With DFT (PBEsol), we obtain for trigonal BaPb2Te3 in No. 164 a theoretical band gap of 1.07 eV.